DFT results

Task: estimate the harmonic transition-state theory on optB88-vdW//rev-vdW-DF2 result for the step in which adsorbed CCHCH₂CCCH₂CHC and adsorbed O react to give adsorbed CCHCH₂CCCHCHC and adsorbed OH on Ir(211) (remark: the same calculation in rev-vdW-DF2 missed its lab check on barriers).
Answer: lg(k_f/s⁻¹) at 200 °C, site-normalised, unit coverages 2.2, lg(k_f/s⁻¹) at 300 °C, site-normalised, unit coverages 4.1, lg(k_f/s⁻¹) at 400 °C, site-normalised, unit coverages 5.5 and log10 of the backward rate constant in site⁻¹ s⁻¹ at 300 °C and unit coverages 0.7

Q: What does harmonic transition-state theory on rev-vdW-DF2 give for the decomposition of adsorbed SiH₃Cl to adsorbed SiH₂Cl and adsorbed H on silicon-terminated tetragonal MoSi₂(112) with 16.9 extra silicon atoms preadsorbed per square nanometer (supercell area of 1.24 nm²) (remark: this method missed its lab check on clean surfaces' barriers; the surface itself rearranges; the layer rearranges into a lower form than its reference; the layer has a lower arrangement that the search missed; counts from the reactant's rearranged layer)?
A: The base-10 logarithm of the forward reaction rate constant in s⁻¹ at 200 °C is 8.7, the base-10 logarithm of the forward reaction rate constant in s⁻¹ at 300 °C is 9.2, the base-10 logarithm of the forward reaction rate constant in s⁻¹ at 400 °C is 9.6 and the log10 of the backward rate constant in site⁻¹ s⁻¹ at 300 °C and unit coverages is -1.0.

Q: What does harmonic transition-state theory on r²SCAN+rVV10//rev-vdW-DF2 give for the reaction CH3I* → CH3* + I* on Mo(321) (remark: the same calculation in rev-vdW-DF2 missed its lab check on barriers)?
A: The base-10 logarithm of the forward reaction rate constant in s⁻¹ at 200 °C is 11.8, the base-10 logarithm of the forward reaction rate constant in s⁻¹ at 300 °C is 11.9, the base-10 logarithm of the forward reaction rate constant in s⁻¹ at 400 °C is 12.0, the log10 of the backward rate constant in site⁻¹ s⁻¹ at 300 °C and unit coverages is -11.4 and the log10 of the reaction probability per gas-surface collision at 300 °C is 0.0.

Q: What does harmonic transition-state theory on optB88-vdW//rev-vdW-DF2 give for the reaction NH3* → NH2* + H* on Ru(0001) precovered with 2.0 CH2CHCHCH2 per nm² (1.02 nm² cell) (remark: the same calculation in rev-vdW-DF2 missed its lab check on clean surfaces' barriers)?
A: The base-10 logarithm of the forward reaction rate constant in s⁻¹ at 200 °C is 3.3, the base-10 logarithm of the forward reaction rate constant in s⁻¹ at 300 °C is 5.0, the base-10 logarithm of the forward reaction rate constant in s⁻¹ at 400 °C is 6.2 and the log10 of the backward rate constant in site⁻¹ s⁻¹ at 300 °C and unit coverages is 1.7.

Task: estimate the harmonic transition-state theory on RPBE//rev-vdW-DF2 result for Al(CH₃)₃Cl* + Rh(PF₃)₂* → Rh(CH₃)(PF₃)₂* + Al(CH₃)₂Cl* on Rh(111) (remark: a pose with a barely broken bond is lower; a lower path, on which other bonds change too, may exist; only an estimate, as no saddle converged).
Answer: lg(k_f/s⁻¹) at 200 °C, site-normalised, unit coverages 0.5, lg(k_f/s⁻¹) at 300 °C, site-normalised, unit coverages 2.4 and lg(k_f/s⁻¹) at 400 °C, site-normalised, unit coverages 3.7

Q: What does harmonic transition-state theory on RPBE//rev-vdW-DF2 give for the reaction SiH2I* → SiHI* + H* on Si-terminated IrSi(011) (axes b < a < c)?
A: The base-10 logarithm of the forward reaction rate constant in s⁻¹ at 200 °C is 11.2, the base-10 logarithm of the forward reaction rate constant in s⁻¹ at 300 °C is 11.6, the base-10 logarithm of the forward reaction rate constant in s⁻¹ at 400 °C is 11.8 and the log10 of the backward rate constant in site⁻¹ s⁻¹ at 300 °C and unit coverages is 9.5.

Task: estimate the harmonic transition-state theory on RPBE//rev-vdW-DF2 result for the reaction SiH3CH3* → SiH2CH3* + H* on Si-terminated C49-TiSi2(021) (axes a < c < b) (remark: DFT didn't follow the whole path; the reactant is unbound in this method, so this means little).
Answer: base-10 logarithm of the forward reaction rate constant in s⁻¹ at 200 °C 10.4, base-10 logarithm of the forward reaction rate constant in s⁻¹ at 300 °C 10.6 and base-10 logarithm of the forward reaction rate constant in s⁻¹ at 400 °C 10.8